DFT results

r²SCAN+rVV10//rev-vdW-DF2 gives the reaction COH* → CO* + H* on Si-terminated Mo5Si3(110) (remark: not checked against measurements) a reaction energy with each species adsorbed separately of -0.83 eV.
r²SCAN+rVV10//rev-vdW-DF2 predicts that the bond scission of adsorbed CH3C(O)CHC(CH2)O that gives CH2C(O)CHC(CH2)O* and H* on cobalt (0001) (remark: not checked against measurements) has a reaction energy with each species adsorbed separately of -0.29 eV.
RPBE//rev-vdW-DF2 predicts that the reaction Al(CH3CH(CH2)CH3)(N(CH3)2)* → Al(CH3CH(CH2)CH3)* + N(CH3)2* on Al-terminated Al3Ta(110) (remark: this method puts whole depositions too far uphill) has a reaction energy with each species adsorbed separately of 0.40 eV.
optB88-vdW//r²SCAN+rVV10 gives the reaction [C6H17N2Si]* + Ru(dmbd)(CO)3 → [C6H17N2Si]Ru(dmbd)(CO)2* + CO (Ru(dmbd)(CO)3 = tricarbonyl(2,3-dimethylbutadiene)ruthenium) at a full inhibitor layer of bis(dimethylamino)dimethylsilane (bound by SiMe2(NMe2)2 → SiC6H17N2* + ½ H2; 1.9 per nm²) on bare Ru(0001) (1.57 nm² cell) (remark: not checked against measurements) a reaction energy before product desorption, relative to the separated reactants of 0.57 eV and a ΔE_rxn (separated reactants → separated products) of 0.81 eV.
RPBE//rev-vdW-DF2 gives SiFCH3* → CH3* + SiF* on the Si-terminated C49-TiSi2(021) surface (a < c < b) (remark: not checked against measurements) a reaction energy with each species adsorbed separately of -0.23 eV.
ωB97M-V//r²SCAN+rVV10 gives the reaction O-H* + Mo(NMe2)4 → O-Mo(NMe2)3* + HNMe2 (Mo(NMe2)4 = tetrakis(dimethylamido)molybdenum) on amorphous Al2O3 film surface with an areal OH density of 7.2/nm² (cell footprint 1.11 nm²) (remark: not checked against measurements; a structure isn't fully relaxed; one patch of a glass that a learned potential made; the slab has a lower form) a reaction energy before product desorption, relative to the separated reactants of -1.66 eV and a ΔE_des (gaseous product) of 0.81 eV.
HSE06-D3(BJ)//r²SCAN+rVV10 predicts that the reaction MoF5* + H2 → MoHF4* + HF on a-Ta2O5 (4.7 OH/nm²) bearing O-MoF5* from O-H* + MoF6 → O-MoF5* + HF (cell footprint 1.27 nm²) (remark: not checked against measurements; one patch of a glass that a learned potential made; the precursor's own reaction is doubtful; the slab has a lower form) has a ΔE_rxn (separated reactants → separated products) of 0.88 eV.
r²SCAN+rVV10 predicts that the reaction MoO2Cl2 → MoO2Cl* + Cl* at a full inhibitor layer of trichloro(propyl)silane (bound by Si(nPr)Cl3 → SiC3H7* + 3 Cl*; 2.0 per nm²), less one molecule per cell, on clean (110) surface of molybdenum (cell footprint 1.54 nm²) (remark: not checked against measurements; the inhibitors move aside, over an unknown barrier; the reference layer relaxed to a lower form) has a reaction energy before product desorption, relative to the separated reactants of -4.45 eV.
r²SCAN+rVV10 predicts that the reaction HfCl4 → HfCl3* + Cl* on OH-terminated a-MoO3 (4.1 OH/nm²) as a model for molybdenum native oxide (cell footprint 1.46 nm²) (remark: not checked against measurements; one patch of a glass that a learned potential made) has a reaction energy before product desorption, relative to the separated reactants of -1.01 eV.
rev-vdW-DF2//r²SCAN+rVV10 gives the reaction Cl* + H* → HCl(g) (recombinative desorption) at two neighbouring rebonded atoms at a step's foot (Ge-Cl and Ge-H) on otherwise H-terminated Si(001)-(2×1) with rebonded SB steps (cell cross-section 4.73 nm² parallel to the surface) (remark: not checked against measurements) a reaction energy to the separated products of 2.23 eV.
RPBE//rev-vdW-DF2 gives the reaction CH3CH2CH(a) → CH3CH2C(a) + H(a) on δ-Ni2Si(100), Ni termination, b < a < c axis convention (remark: not checked against measurements) a reaction energy with each species adsorbed separately of 0.42 eV.
rev-vdW-DF2 predicts that ScBr3* + AlCl2* → AlBrCl2* + ScBr2* on Al3Sc(111) (Al/Sc termination) (remark: this method puts whole depositions too far uphill) has a reaction energy with each species adsorbed separately of 0.86 eV.
RPBE//rev-vdW-DF2 gives cyclo[C(CHCH)CCHCHCH]_ads → cyclo[C(CCH)CCHCHCH]_ads + H_ads at the rhodium (211) surface (remark: not checked against measurements) a reaction energy with each species adsorbed separately of -0.16 eV.
optB88-vdW//rev-vdW-DF2 predicts that AlCl2I(a) → AlCl2(a) + I(a) on IrAl(110)-Al/Ir (remark: this method puts whole depositions too far uphill) has a reaction energy with each species adsorbed separately of -0.25 eV.
optB88-vdW//r²SCAN+rVV10 predicts that the reaction Hf(NMe2)4 → C8H23HfN4* + H* (by C-H scission; Hf(NMe2)4 = tetrakis(dimethylamido)hafnium) at a full inhibitor layer of aniline (bound by aniline → C6H6N* + ½ H2; 4.3 per nm²), less one molecule per cell, on bare NiAl(110) (0.92 nm² cell) (remark: not checked against measurements; a product has no bond to the surface, and might desorb) has a reaction energy before product desorption, relative to the separated reactants of -0.37 eV.
r²SCAN+rVV10//rev-vdW-DF2 predicts that the reaction Al(CH3CH(CH2)CH3)2(CH3CH(CH3)O)* → Al(CH3CH(CH2)CH3)2* + CH3CH(CH3)O* on Al-terminated γ-TiAl(110) (remark: this method puts whole depositions too far uphill; the slab's lower magnetic state isn't used) has a reaction energy with each species adsorbed separately of 0.23 eV.